ordered Zr0.5Ti0.5O2 (space group P2_1/m, no. 11), at 6 gigapascals by CHGNet 0.3.0 (machine-learned potential) (remark: doubtful: the cell's symmetry or starting geometry may have kept it from a lower structure) => atomic volume 10.8 Å3/atom
TiVGe2Si2 (space group F222, no. 22), +1.6% uniaxial deformation along [100] by DFT (PBE) => atomic volume 14.6 Å3/atom
ordered MgS0.875Se0.125 (space group P3m1, no. 156) by MACE-MPA-0 (machine-learned potential) => atomic volume 23.7 Å3/atom
iron cobalt magnesium carbide (Fe3Co3Mg2C2) (space group P4mm, no. 99) by SevenNet-0 (machine-learned potential) => atomic volume 10.9 Å3/atom